crystal & system & functional & remark & result \\
\hline
hydrogen-covered Si(001)-(2×1) surface, apart from the reaction site, with one germanium atom in the nearest equivalent top-layer site that has no bond to the reaction site & reaction Cl* + H* → HCl(g) (recombinative desorption) at the two atoms of one dimer (Si-Cl and Si-H), 2.36 nm² cell & HSE06-D3(BJ)//r2SCAN+rVV10 with a ωB97M-V cluster correction & r2SCAN+rVV10 missed its lab check on barriers; a lower path may exist; no saddle was found & activation energy 3.12 eV \\
β-Si3N4(0001), surface coverage 6.0 NH2 nm⁻² and 6.0 NH nm⁻² & reaction N-H* + SiH2I2 → N-SiH2I* + HI (first ligand exchange), 1.50 nm² cell & RPBE//r2SCAN+rVV10 & r2SCAN+rVV10 missed its lab check on barriers & surface reaction barrier from the adsorbed reactant, E_act 0.02 eV; transition state energy with respect to the isolated reactants 0.55 eV; activation energy of the reverse reaction starting from the adsorbed products 0.27 eV; overall energy barrier including desorption (largest rise from any state to a later one) 0.59 eV \\
amorphous HfO2 with 6.7 OH per nm² & reaction O-H* + Hf(MeCp)2Me2 → O-Hf(MeCp)Me2* + MeCpH (Hf(MeCp)2Me2 = dimethylbis(methylcyclopentadienyl)hafnium) at a full inhibitor layer of bis(dimethylamino)dimethylsilane (bound by SiMe2(NMe2)2 + H* → SiC4H12N* + C2H7N; 1.7 per nm²), 1.19 nm² cell & ωB97M-V//r2SCAN+rVV10 & not checked against measurements; a higher saddle may lie on the way; a surface atom is drawn up, over an unknown barrier; an unconfirmed saddle; crowded by its periodic images; one patch of a glass that a learned potential made & ETS − EIS, with the adsorbed state as initial state (IS) 3.39 eV \\
mixed OH- and H-terminated Ge(100)-(2×1), one of each on every dimer, OH all on one side of the dimer row & reaction O-H* + HfCl4 → O-HfCl3* + HCl (first ligand exchange), 1.28 nm² cell & rev-vdW-DF2//r2SCAN+rVV10 & r2SCAN+rVV10 missed its lab check on barriers & surface reaction barrier from the adsorbed reactant, E_act 0.81 eV; transition state energy with respect to the isolated reactants -0.61 eV; activation energy of the reverse reaction starting from the adsorbed products 0.08 eV; overall energy barrier including desorption (largest rise from any state to a later one) 0.83 eV \\
otherwise H-terminated Si(001)-(2×1) & reaction SbH3(g) → SbH2* + H* (dissociative adsorption) at the two atoms of one dimer (bare Si and bare Si), 2.36 nm² cell & rev-vdW-DF2//r2SCAN+rVV10 & r2SCAN+rVV10 missed its lab check on barriers & surface reaction barrier from the adsorbed reactant, E_act 0.33 eV; transition state energy with respect to the isolated reactants -0.34 eV; reverse activation barrier Ea(rev) 2.21 eV \\
clean Si(001)-2×1 & reaction BH3(g) → BH2* + H* (dissociative adsorption; BH2 goes to the Sb atom and H to the Si atom) at the two atoms of one dimer (bare Si and bare Sb), 2.36 nm² cell & RPBE//r2SCAN+rVV10 & r2SCAN+rVV10 missed its lab check on barriers; a higher saddle may lie on the way; the adsorbed state is at another site & surface reaction barrier from the adsorbed reactant, E_act 1.44 eV \\
bare W(110) surface & reaction Cl* + H* → HCl (ligand's removal by adsorbed hydrogen; following HCl → Cl* + H*), 1.13 nm² cell & r2SCAN+rVV10 & not checked against measurements & activation energy 2.63 eV; activation energy of the reverse reaction starting from the adsorbed products 0.02 eV; overall energy barrier including desorption (largest rise from any state to a later one) 3.04 eV \\
clean Si0.5Ge0.5(001)-(2×1) surface of a layer commensurate with the silicon lattice (−2.0% in-plane strain) & reaction B (adatom) + Si (top layer) → B (top layer) + Si (adatom) (an adatom's exchange into the top layer), 2.36 nm² cell & RPBE//r2SCAN+rVV10 & not checked against measurements; one random arrangement of the alloy & activation energy 0.69 eV; reverse activation barrier Ea(rev) 1.18 eV \\
α-cristobalite SiO2(101) with 4.9 single silanols per nm² & etch step (*NH)3SiF + H(g) → (*NH)2SiF• + *NH2 (H• breaking the Si-N back bond, from the N side; NH in place of three of the site's O neighbours), 1.63 nm² cell & RPBE//r2SCAN+rVV10 & r2SCAN+rVV10 missed its lab check on barriers; semilocal DFT tends to lower or remove radicals' barriers; the saddle covers only part of the step & forward activation barrier starting from the adsorbed reactant 0.65 eV; TS energy relative to separated reactants 0.75 eV; Ea,rev (from an intermediate) 0.53 eV; overall energy barrier (largest energy rise from any state to any later state) 0.75 eV \\
clean AlN(10-10) surface & etch step CH2F2(g) → CH2 (on 1 N) + 2 F (each on 1 Al) (CH2F2 breaking its C-F bond), 0.93 nm² cell & HSE06-D3(BJ)//r2SCAN+rVV10 & not checked against measurements & E(TS) − E(adsorbed reactants) 1.06 eV; barrier height relative to the separated reactants 0.19 eV; backward barrier 5.67 eV \\
bare Ru(0001) & reaction CCTBA → Co2(CO)6* + C6H10* (CCTBA = dicobalt hexacarbonyl tert-butylacetylene), 1.01 nm² cell & optB88-vdW//r2SCAN+rVV10 & r2SCAN+rVV10 missed its lab check on barriers; a higher saddle may lie on the way; crowded by its periodic images; the adsorbed molecule has a nearly broken bond; the saddle covers only part of the step; the saddle may be that of another motion & ETS − EIS, with the adsorbed state as initial state (IS) 0.54 eV \\
hydroxylated α-Al2O3(0001) surface (15.3 bridging OH nm⁻²) & reaction O-H* + Ru(EtCp)(dmpd) → O-Ru(EtCp)* + Hdmpd (first ligand exchange; dmpd = 2,4-dimethylpentadienyl), 1.37 nm² cell & HSE06-D3(BJ)//r2SCAN+rVV10 & r2SCAN+rVV10 missed its lab check on barriers; a higher saddle may lie on the way; a lower path may exist; the saddle covers only part of the step & surface reaction barrier from the adsorbed reactant, E_act 3.14 eV; transition state energy with respect to the isolated reactants 1.97 eV; activation energy of the reverse reaction starting from the adsorbed products 0.78 eV \\